Q: What does r2SCAN+rVV10 give for tricarbonyl(1,3-cyclohexadiene)ruthenium adsorbed on bare Ru(0001) (coverage 0.99 × 10¹⁴ cm⁻², molecular state) (remark: at best metastable, as a reacted form is lower in r2SCAN+rVV10)?
A: The d(Ru_ads–Ru_surf), shortest is 2.76 Å, the length of the shortest adsorbate-to-surface C-Ru bond is 2.13 Å, the length of the shortest adsorbate-to-surface O-Ru bond is 2.13 Å, the largest change in C-O bond length on adsorption is 0.105 Å, the largest change in Ru-C bond length on adsorption is 0.082 Å and the maximum adsorption-induced C–C bond length change is -0.012 Å.